Simulation summary

ZrSiO4 (Cmmm)
functional: WC
mean electron effective mass: 0.57 m_e

YTaN2O (Pmc21)
functional: SOGGA
remark: doubtful
mean electron effective mass: 0.99 m_e

Ag2HfWO6 (Fm-3m)
functional: r2SCAN meta-GGA
mean electron effective mass: 0.48 m_e

Li2Ba2SbBi (P-6m2), +3% shear strain between [0001] and [11-20]
functional: HSE06 hybrid DFT
remark: doubtful
mean electron effective mass: 0.34 m_e

CSe2 (Cmce), at 4 GPa
functional: r2SCAN+D3(BJ)
mean electron effective mass: 0.65 m_e

SrTa2Nb2O11 (Cm)
functional: DFT (PBEsol)
mean electron effective mass: 1.06 m_e

Pb5MgSe6 (C2/m)
functional: r2SCAN meta-GGA
remark: doubtful
mean electron effective mass: 0.20 m_e

ordered MgSe0.5S0.5 (P-4m2), -3% uniaxial strain along [100], other dimensions held
functional: GLLB-SC
mean electron effective mass: 0.31 m_e

Cd4HfSiO8 (P2/m)
functional: LAK
mean electron effective mass: 0.26 m_e

KBi2NbO6 (R3)
functional: WC
remark: doubtful
mean electron effective mass: 1.39 m_e

SeO3 (P-421c), at 4 GPa
functional: rev-vdW-DF2
mean electron effective mass: 0.50 m_e

ThSeF2 (Pmmn), on the lattice of ThSF2
functional: HSE06 hybrid DFT
remark: doubtful
mean electron effective mass: 1.85 m_e